Simulation summary

1,3-dimethylimidazol-2-ylidene adsorbed on α-cristobalite SiO2(101) with 4.9 single silanols per nm², coverage 0.61 per nm², reacted: C5H9N2 (with H from the surface, unbound); r2SCAN+rVV10; total Bader charge of the atoms originally in the adsorbate: 0.67 e; adsorbate-induced shift of the vacuum level: -0.98 eV
SnI4 adsorbed on the clean Cu(111) surface, coverage 1.14 per nm², reacted: split into SnI2 (on Cu) and 2 × I (on Cu), 2 I-Sn bonds opened; r2SCAN+rVV10; total Bader charge of the atoms originally in the adsorbate: -0.74 e; work function change upon adsorption: -0.45 eV
XeF2 on TiN(111) with θ(O) = 1 ML in the next N lattice positions and θ(H) = 1/3 ML on top of the O, coverage 1.08 per nm², reacted: split into Xe (unbound) and 2 × F (on Ti), 2 Xe-F bonds opened; r2SCAN+rVV10 (remark: an idealized termination); total Bader charge of the atoms originally in the adsorbate: -1.31 e; work function change upon adsorption: 0.87 eV
ClF3 on bare θ-phase TaN(0001) terminating in Ta, coverage 1.12 per nm², reacted: split into Cl (on Ta) and 3 × F (on Ta), 3 Cl-F bonds opened; r2SCAN+rVV10 (remark: the surface is metastable, as it has a lower form); total Bader charge of the atoms originally in the adsorbate: -2.94 e; work function change upon adsorption: -0.54 eV
O2 adsorbed on the clean Ti(0001) surface, coverage 0.84 per nm², reacted: split into 2 × O (on Ti), 1 O-O bond opened; r2SCAN+rVV10 (remark: the slab's magnetism is unchecked; the slab's magnetism is probably much exaggerated; some Bader basins are ill defined); total Bader charge of the atoms originally in the adsorbate: -2.55 e
HF on the (001) face of fluorinated monoclinic ZrO2 with 7.5 bridging F/nm², coverage 0.93 per nm², reacted: split into F (on Zr) and H (on O), 1 F-H bond opened; r2SCAN+rVV10; total Bader charge of the atoms originally in the adsorbate: -0.08 e; adsorbate-induced shift of the vacuum level: 0.05 eV
SiH3NMe2 adsorbate on the bare Pd(111) surface, coverage 0.95 per nm², reacted: split into SiC2H7N (on Pd) and 2 × H (on Pd), 2 Si-H bonds opened; r2SCAN+rVV10; total Bader charge of the atoms originally in the adsorbate: 0.91 e; work function change upon adsorption: -1.04 eV
XeF2 adsorbed on Mo(110), with half a layer of O in threefold hollows (2×1), coverage 0.89 per nm², reacted: split into Xe (unbound) and 2 × F (on Mo), 2 Xe-F bonds opened; r2SCAN+rVV10; total Bader charge of the atoms originally in the adsorbate: -1.40 e; work function change upon adsorption: 0.11 eV
F2 on Si(100)-(2×1) with each dimer atom capped by a single H, coverage 0.85 per nm², reacted: split into 2 × F (on Si), 1 F-F bond opened; r2SCAN+rVV10 (remark: some Bader basins are ill defined); total Bader charge of the atoms originally in the adsorbate: -1.77 e